First-principles data

Crystal & Symmetry & Case & Functional & Remark & Hole conductivity effective mass (directional harmonic mean) [m₀] \\
\hline
VRb$_3$O$_8$ & I$\bar{4}$2m & - & r2SCAN & doubtful & 4.538 \\
K2Te & Fm-3m & +2% uniaxial strain along [001] & PBEsol & doubtful & 5.326 \\
B$_3$N$_2$P & I$\bar{4}$m2 & - & PBE & doubtful & 0.288 \\
Al4As3P & P-43m & - & WC & - & 0.257 \\